{"formula": "LuAu3As2", "sg": "C2/m", "case": "at 5 GPa", "xc": "PBEsol", "longest center-to-vertex distance in the Lu coordination polyhedron [Å]": 3.475, "relative volume change [%]": -5.110}
{"formula": "Lu6O3N2", "sg": "C2/m, no. 12", "case": "-0.75% biaxial strain in the (100) plane", "xc": "r²SCAN", "longest center-to-vertex distance in the Lu coordination polyhedron [Å]": 2.378, "strain component in the direction normal to (100) [%]": 0.476}
{"formula": "fergusonite LuNbO4", "sg": "C2/c, no. 15", "case": "+1.5% biaxial strain in the (001) plane", "xc": "PBEsol", "longest center-to-vertex distance in the Lu coordination polyhedron [Å]": 2.378, "strain component in the direction normal to (001) [%]": -1.454}
{"formula": "thortveitite-type Lu2Si2O7", "case": "at 4.5 GPa", "xc": "HSE06", "longest center-to-vertex distance in the Lu coordination polyhedron [Å]": 2.253, "relative volume change [%]": -2.752}
{"formula": "Lu2ZnNi2", "sg": "Immm, no. 71", "xc": "r²SCAN", "longest center-to-vertex distance in the Lu coordination polyhedron [Å]": 3.426}
{"formula": "Lu2ScAlO6", "sg": "C2/m, no. 12", "case": "-3% uniaxial strain along [010]", "xc": "r²SCAN", "longest center-to-vertex distance in the Lu coordination polyhedron [Å]": 2.265, "strain averaged over the two transverse directions [%]": 0.730}
{"formula": "YLuO3", "sg": "Pnma", "xc": "r²SCAN", "longest center-to-vertex distance in the Lu coordination polyhedron [Å]": 2.268}
{"formula": "Lu6Se5", "sg": "C2/m, no. 12", "case": "-1.6% biaxial strain in the (001) plane", "xc": "r²SCAN", "longest center-to-vertex distance in the Lu coordination polyhedron [Å]": 2.884, "strain component in the direction normal to (001) [%]": 1.772}